{"formula": "amorphous Al2O3 with 7.2 F per nm²", "case": "surface Al atom (bonded to F and 4 O, and to F of the adsorbate; 1.7 Å below the adsorbate-free surface's top heavy atom) beside intact adsorbed HF, coverage 0.90 per nm²", "xc": "PBEsol ΔSCF on r2SCAN+rVV10 geometries", "remark": "its lab check passed, but had no case like this; one small patch, and a learned potential made the glass; the surface is metastable, as it has a lower form; at best metastable, as a reacted form is lower; a bond of the surface opens", "ΔBE(Al 2p3/2) vs. the substrate peak [eV]": 0.87}
{"formula": "SiF3I on Ni/Si-terminated NiSi(111)", "xc": "rev-vdW-DF2", "remark": "this method missed its lab check on binding energies", "harmonic-oscillator adsorption free energy at 10 Pa, 200 °C [eV]": 0.83, "harmonic-oscillator adsorption free energy at 10 Pa, 300 °C [eV]": 1.07, "harmonic-oscillator adsorption free energy at 10 Pa, 400 °C [eV]": 1.30}
{"formula": "aqueous [Nb(O2)3(H2O)]⁻", "case": "roughly capped octahedral, singlet, ligand bound by 6 O; ligand, in any protonation state: peroxide", "xc": "ωB97M-V/SMD//B3LYP-D4 with no outer waters", "lowest Wiberg bond order from Nb to the ligand's O": 0.65, "highest Wiberg bond order from Nb to the ligand's O": 0.79, "Nb–OH2 Wiberg bond index": 0.30}
{"formula": "F⁺ fragment ion production via e⁻ + SiFI → SiI + F⁺ + 2e⁻ in the gas phase", "xc": "ωB97M-V//ωB97X-D3(BJ)", "remark": "not checked against measurements", "thermochemical onset at 0 K [eV]": 23.65}
{"formula": "the gas-phase dissociative ionization e⁻ + CHF2CF2CH2F → CHF2CF2CHF⁺ + H + 2 e⁻", "case": "parent molecule: 1,1,2,2,3-pentafluoropropane", "xc": "CCSD(T)//ωB97X-D3(BJ)", "thermochemical onset at 0 K [eV]": 13.57}
{"formula": "the reaction CH3C(CH)C(CH2)CH3* → CH3C(C)C(CH2)CH3* + H* on Ru/Si-terminated CsCl-type RuSi(110)", "xc": "RPBE//rev-vdW-DF2", "activation energy (Ea) relative to the adsorbed reactant state [eV]": 0.68}
{"formula": "elementary step TiF4* + AlCl3* → AlCl3F* + TiF3* on Al-terminated Al3Ti(110)", "xc": "harmonic transition-state theory on rev-vdW-DF2", "remark": "this method missed its lab check on barriers", "lg(kf/s⁻¹) at 200 °C, site-normalised, unit coverages": 2.7, "lg(kf/s⁻¹) at 300 °C, site-normalised, unit coverages": 4.5, "lg(kf/s⁻¹) at 400 °C, site-normalised, unit coverages": 5.7, "base-10 logarithm of the per-site reverse rate constant in s⁻¹ at 300 °C and unit coverages": 12.0}
{"formula": "the gas-phase ligand exchange Pt(MeCp)(CH3)3 + Al(CH3)2Cl → Pt(MeCp)(CH3)2Cl + Al(CH3)3", "xc": "transition-state theory with Eckart tunneling on PW6B95-D3(BJ)//ωB97X-D3(BJ)", "remark": "not checked against measurements", "decadic logarithm of the reaction rate constant in cm³ per molecule per second at 100 °C in the high-pressure limit": -26.9, "decadic logarithm of the reaction rate constant in cm³ per molecule per second at 200 °C in the high-pressure limit": -24.6, "decadic logarithm of the reaction rate constant in cm³ per molecule per second at 300 °C in the high-pressure limit": -23.0, "decadic logarithm of the reaction rate constant in cm³ per molecule per second at 400 °C in the high-pressure limit": -21.9}
{"formula": "gas-phase O-loss channel [TaOF2]⁺ → [TaF2]⁺ + O", "xc": "ωB97M-V//ωB97X-D3(BJ)", "remark": "not checked against measurements", "reaction energy for dissociation at 0 K [eV]": 6.92}
{"formula": "the 180° domain wall on (21-30) in wurtzite AlN", "case": "an IDB* with a kink every 2½ cells, whose step moves those kinks, at +2% biaxial strain across the polar axis", "xc": "LDA on r2SCAN+rVV10 geometries", "remark": "not checked against measurements", "γDW [mJ/m²]": 270.8, "Peierls barrier of the domain wall per unit area [mJ/m²]": 153.1}
{"formula": "NH2/NH-terminated β-Si3N4(0001) (6.0 NH2/nm², 6.0 NH/nm²)", "case": "etch step (*N)2(*NH)GeF + HF(g) + H2O(g) → (*N)2GeF2···*NH2 + H2O(g) (HF adding across the Ge-N back bond (to *NH), with H2O as the proton's relay; Ge in place of the reacting Si atom), simulation box with 1.50 nm² in-plane area", "xc": "transition-state theory on RPBE//r2SCAN+rVV10", "remark": "r2SCAN+rVV10 missed its lab check on barriers", "log10 of the rate constant in s⁻¹ for passage from the adsorbed state through the TS at 25 °C": -10.9, "log10 of the rate constant in s⁻¹ for passage from the adsorbed state through the TS at 250 °C": -1.1, "log10 of the rate constant in s⁻¹ for passage from the adsorbed state through the TS at 600 °C": 4.0}
{"formula": "CHC* → C2* + H* on Ru(0001) precovered with 5.9 N/nm²", "case": "slab area 1.02 × 10⁻¹⁴ cm² per cell", "xc": "optB88-vdW//rev-vdW-DF2", "remark": "not checked against measurements; the layer rearranges into a higher form than its reference, and a lower one may exist", "ΔrE for separately adsorbed species [eV]": 0.72}
{"formula": "zinc-blende ZnSe", "sg": "F-43m", "case": "Fe on Zn's site", "xc": "DFT-HSE06", "remark": "less sure for a partly filled d or f shell; the host's gap may be too narrow; this method missed its lab check", "(0/+) thermodynamic transition level above the valence band edge [eV]": 0.31, "(0/+) thermodynamic transition level below the conduction band edge [eV]": 2.12, "observed": "ZnSe (F-43m): defect level above the valence band = 1.25 eV (for Fe, donor (0/+), substitutional on cation site), defect level above the valence band = 1.1 eV (for Fe, donor (0/+), substitutional on cation site)"}
{"formula": "(001)Si/SiO2 structure (model no. 2)", "case": "Si atom (bonded to 3 O at 1.61 to 1.63 Å and 1 Si at 2.33 Å; 3.1 Å from the defect's centre; 0.6 Å into the amorphous SiO2 from the interface) at a Si dangling bond (backed by three O) (charge 0; spin moment 1 μB; 2.6 Å into the amorphous SiO2 from the interface) in a stack", "xc": "PBEsol ΔSCF on HSE06 geometries", "remark": "atoms' shifts narrowly missed their lab check; one small model of the interface; the mean of any spin-split line; the frozen core made Si's shifts 12% too large in test molecules", "ΔBE (Si 2p, same atom, with defect minus without) [eV]": 0.00}
{"formula": "pristine Ru(0001) against a methylated amorphous SiO2 model of SiOCH bearing 2.8 Si-CH3 and 1.4 OH groups per nm²", "case": "initial uptake of RuO4 after the inhibitor 1,3-dimethylimidazol-2-ylidene (100 Pa; a full layer wherever it stays), 10 Pa precursor partial pressure", "xc": "transition-state theory on r2SCAN+rVV10 (no better than guessing on published processes)", "remark": "this method missed its lab check on sticking probabilities; first steps on ideal surfaces, not a film's selectivity; one patch of a glass that a learned potential made; the slab may have a lower form; this approach missed its lab check on selectivity; uptake on Ru(0001) may be too high; uptake on SiOCH may be too low", "decadic logarithm of the uptake rate ratio r(Ru(0001))/r(SiOCH) at 150 °C": 13.2, "decadic logarithm of the uptake rate ratio r(Ru(0001))/r(SiOCH) at 250 °C": 11.5, "decadic logarithm of the uptake rate ratio r(Ru(0001))/r(SiOCH) at 350 °C": 10.2}
{"formula": "antipolar o-HfO2 (Pbca) with 6.25% Al cation substitution compensated by 1.56% vacancies on the O sublattice", "case": "coherent with the (001) plane of the polar phase at -1% biaxial strain, in its own most stable orientation, one SQS supercell (Hf30Al2O63)", "xc": "DFT (LDA)", "remark": "not checked against measurements", "shortest cell edge in the pseudocubic setting [Å]": 4.909, "intermediate pseudocubic lattice parameter [Å]": 5.002, "pseudocubic long-axis length [Å]": 5.115}
{"formula": "the gas-phase ion-pair formation e⁻ + BMeF2 → BMeF⁺ + F⁻ + e⁻", "xc": "PBE0-D3(BJ)//ωB97X-D3(BJ)", "remark": "not checked against measurements", "thermochemical onset at 0 K [eV]": 10.98}
{"formula": "asymmetric 50.1° grain boundary (2 -3 0)/(-2 8 -7) (Σ39) in fluorite CoSi2", "xc": "DFT-r2SCAN", "remark": "a lower structure may exist", "largest void radius, taken to atomic centers with no atomic radius subtracted [Å]": 2.36}
{"formula": "AlCl2 on Rh(111)", "xc": "optB88-vdW//rev-vdW-DF2", "remark": "the same calculation in rev-vdW-DF2 missed its lab check; some starts fell apart, so it may be short-lived", "E_f [reference phases: Al(s), HCl(g), H2(g)] [eV]": -4.27}
{"formula": "Mo(110), with half a layer of O in threefold hollows (2×1)", "case": "surface Mo atom (bonded to O and 10 Mo, and to Cl of the adsorbate; 1.1 Å below the adsorbate-free surface's top heavy atom; one of 4 alike) beside reacted TaCl5 (split into Cl4Ta (on Mo and O) and Cl (on Mo)), coverage 0.89 per nm²", "xc": "RPBE ΔSCF on r2SCAN+rVV10 geometries", "remark": "its lab check passed, but had no case like this; other products may be lower", "Mo 3d5/2 core-electron binding energy (CEBE) from EF on a scale anchored to one measured line [eV]": 228.05, "ΔBE(Mo 3d5/2) vs. the substrate peak [eV]": 0.15}
{"formula": "zinc-blende-type GaN alloyed with Y at a cation fraction of 8.33%", "case": "no applied stress, one SQS realization with cell contents Ga44Y4N48", "xc": "DFT-PBEsol", "remark": "not checked against measurements", "E − Ewz [meV per formula unit]": 22.9}
{"formula": "free pair of neutral germanium atoms", "case": "lowest electronic state found, head-on collision, vs. center-of-mass energy", "xc": "scalar-relativistic MP2", "remark": "not checked against measurements", "distance of closest approach r0 at E = 1 eV [Å]": 1.711, "distance of closest approach r0 at E = 3 eV [Å]": 1.629, "distance of closest approach r0 at E = 10 eV [Å]": 1.463, "distance of closest approach r0 at E = 30 eV [Å]": 1.252, "distance of closest approach r0 at E = 100 eV [Å]": 1.003, "distance of closest approach r0 at E = 300 eV [Å]": 0.798}
{"formula": "regular Si-Si bond near the SiO2/strained-Si0.75Ge0.25(001) interface (lattice-matched in plane to Si)", "case": "1.6 Å into the Si0.75Ge0.25 from interface 1, total charge 0, reaction: among the atoms of Si-Si + H2O, a step that breaks Si-Si and O-H and forms Si-O, Si-H and Si-O", "xc": "DFT-HSE06", "remark": "one path at one site in one model; a more direct path may be much lower; not checked against measurements", "apparent activation energy relative to the separated neutral site and gas-phase H2O [eV]": 2.40}
{"formula": "complex of one oxygen vacancy and 2 additional hydrogen atoms near the boundary between an amorphous Al2O3 film and bixbyite-phase In2O3(001)", "case": "site in bixbyite In2O3, depth 0.0 Å, origin at interface 1", "xc": "DFT-HSE06", "remark": "one site in one model; the passivant doesn't stay bonded at the defect; a nearby site is lower; a lower state of another sort isn't counted; its depth differs with its charge; not checked against measurements", "binding energy (positive if bound) relative to 2 free H atoms (Fermi level at the VBM of bixbyite In2O3) [eV]": 8.79, "binding energy (positive if bound) relative to 2 free H atoms (Fermi level at mid-gap of bixbyite In2O3) [eV]": 6.19}
{"formula": "aqueous [Zr(CHO2)(OH)3(H2O)2]", "case": "octahedral, singlet, ligand bound by 1 carboxyl O; ligand, in any protonation state: formate", "xc": "B3LYP-D4/C-PCM with 12 explicit outer waters", "mean zirconium–carboxyl oxygen bond length [Å]": 2.211, "d_avg(Zr–OH) [Å]": 2.010, "d_avg(Zr–OH₂) [Å]": 2.294, "total number of HBs donated to the outer solvating waters": 6, "number of H-bonds accepted by the solute from the outer waters": 6}
{"formula": "Ti substituting for Al at the metastable Σ5 (310)[001] symmetric tilt grain boundary in θ-CuAl2", "case": "solute replacing Al at 1.3 Å from the GB plane, coverage of 1 atom per 0.91 nm²", "xc": "DFT-r2SCAN", "remark": "not checked against measurements", "solute segregation energy, referenced to a substitutional site in bulk CuAl2 (negative values favour segregation) [eV]": -0.10}
{"formula": "amorphous In-Ga-Zn oxide (In:Ga:Zn = 1:3:6)", "case": "O atom (bonded to 4 Zn; 2.87 Å from the defect) at an O vacancy holding one H (charge -1; as H on metal; the missing O was bonded to 1 In, 2 Ga and 1 Zn; nearest metals Ga at 1.7 Å, Ga at 1.7 Å, Zn at 1.9 Å, In at 2.6 Å and Ga at 3.2 Å)", "xc": "LAK on r2SCAN geometries", "remark": "such values missed their lab check; a learned potential made the glass; metals trap two of the electrons, and in HSE06 such forms are almost never as stable as charge +1", "electric quadrupole coupling constant C_Q of the O-17 nucleus [MHz]": -1.13}
{"formula": "gaseous ReC5O5, the monomer of Re2(CO)10", "case": "from the crystal with space group C2/c, 2 formula units per primitive cell", "xc": "rev-vdW-DF2", "molecular dipole moment [D]": 0.71, "harmonic wavenumber of the lowest-frequency vibrational mode [cm⁻¹]": 47}
{"formula": "I⁺ fragment ion production via e⁻ + SiFI → SiF + I⁺ + 2e⁻ in the gas phase", "xc": "PBE0-D3(BJ)//ωB97X-D3(BJ)", "remark": "not checked against measurements", "thermochemical onset at 0 K [eV]": 13.48}
{"formula": "Si0.5Ge0.5(100) 2×1 with a single Cl bonded to each dimer atom", "case": "etch step (*Ge)(*Si)SiCl2 + HCl(g) → (*Si)SiCl3 + *GeH (HCl breaking the Si-Ge back bond; once the site has reacted with 1 HCl), periodic surface cell, 1.22 nm² in area", "xc": "RPBE//r2SCAN+rVV10", "remark": "r2SCAN+rVV10 missed its lab check on barriers; includes the strain of a crowded layer; one random arrangement of the alloy; other bonds change too", "reverse activation barrier, Ea,rev [eV]": 0.82}
{"formula": "gas-phase dissociative ionization e⁻ + AsH2(OEt) → AsH(OEt) + H⁺ + 2 e⁻", "xc": "B2GP-PLYP-D3(BJ)//ωB97X-D3(BJ)", "remark": "not checked against measurements", "thermochemical onset at 0 K [eV]": 16.47}
{"formula": "the reaction TiBr2* + H* → TiBr* + HBr* on N/Ti-terminated TiN(100)", "xc": "optB88-vdW//rev-vdW-DF2", "remark": "the same calculation in rev-vdW-DF2 missed its lab check; freeing the products takes more than this barrier; probably too high; only an estimate, as no saddle converged; a reactant or product has no intact minimum", "ΔE‡ from the separately adsorbed reactants [eV]": 2.65}